First-principles data

crystal & symmetry & theory & result \\
\hline
InGa3O6 & P-1 & hybrid DFT (HSE06) & electron complexity factor (HSE06) 1; HSE06 electron effective mass along the lightest direction 0.26 m₀; me* (HSE06, heaviest direction) 0.27 m₀; assured electron complexity factor (HSE06) 1; assured conduction-band density of states effective mass at the HSE06 level 0.26 m₀; minimum vertical separation between the two lowest conduction bands near the CBM (HSE06, up to 5 eV) 3.72 eV \\
Cd6OS5 & P-4m2, no. 115 & hybrid DFT (HSE06) & electron complexity factor (HSE06) 0.9; HSE06 electron effective mass along the lightest direction 0.18 m₀; me* (HSE06, heaviest direction) 0.19 m₀; smallest HSE06 direct gap between the first and second conduction bands near the band edge 1.43 eV; assured electron complexity factor (HSE06) 0.9; assured conduction-band density of states effective mass at the HSE06 level 0.17 m₀ \\